Q: What does LDA give for GaBN2 (P-6m2)?
A: The calculated bandgap energy is 0.00 eV.

Task: estimate the AM05 result for In4NAs3 (Pmm2) (+1.5% biaxial strain parallel to (001)).
Answer: calculated bandgap energy 0.00 eV

Q: What does GLLB-SC give for Mg3Cd2ZnTe6 (P-4m2)?
A: The calculated bandgap energy is 2.57 eV.

Task: estimate the LDA result for Pt2FeCo (Imm2).
Answer: calculated bandgap energy 0.00 eV

Task: estimate the HSE result for Sc5OsPd4 (P4/mmm).
Answer: calculated bandgap energy 0.00 eV

Task: estimate the HSE12s result for Sc2Ge3S3Te3 (R3m).
Answer: calculated bandgap energy 0.00 eV

Task: estimate the HSE result for ordered LaCuAl0.5Ga2.5 (Amm2) (uniaxial strain ε = -1.2% along [001]).
Answer: calculated bandgap energy 0.00 eV

Q: What does rVV10 give for KAlTe2 (P42/m) (+1.5% biaxial strain in the (001) plane)?
A: The calculated bandgap energy is 1.77 eV.